Simulation summary

## periclase (MgO), (V_Mg–V_O) defect complex, charge +1, spin 1/2, about C4v symmetry, nucleus: O with 6 Mg at 2.08 to 2.14 Å, 2.95 Å from the atom with the most spin, mean of 4 alike
HSE06 hybrid DFT results
p-projected spin magnetization within the atom's PAW sphere: 0.025 electrons

## clean W(110), bis(tert-butylimido)bis(dimethylamido)molybdenum adsorbed on a full inhibitor layer of butanethiol (bound by BuSH → C4H9* + S* + ½ H2; 2.7 per nm²), less one molecule per cell,, 1.48 nm² surface unit cell
optB88-vdW//r2SCAN+rVV10 results
remark: not checked against measurements
non-dissociative adsorption energy (negative if bound): -1.29 eV

## alpha-quartz SiO2 (space group P3221), vacancy of Si next to interstitial H, charge -1, atom: O with 1 H at 1.07 Å and 1 Si at 1.58 Å, 1.1 Å from the defect
r2SCAN ΔSCF results
remark: such values missed their lab check
O 1s core-level shift relative to the perfect crystal: -2.44 eV
O 1s initial-state CLS vs. defect-free bulk: -2.25 eV
screening contribution to the O 1s binding-energy shift with respect to the pristine crystal: -0.19 eV

## reaction Mo((CH3)3CN)2(N(CH3)2)2(NH3)* → Mo((CH3)3CN)2(HN(CH3)2)(N(CH3)2)(NH2)* on Mo/N-terminated β-Mo2N(001)
harmonic transition-state theory on r2SCAN+rVV10//rev-vdW-DF2 results
remark: the same calculation in rev-vdW-DF2 missed its lab check on barriers; the program warned about an electronic state; only an estimate, as no saddle converged; further bonds break past the saddle
log10(k_f/s⁻¹) at 200 °C: 1.8
log10(k_f/s⁻¹) at 300 °C: 3.8
log10(k_f/s⁻¹) at 400 °C: 5.1
log10(k_rev/s⁻¹) at 300 °C: 3.7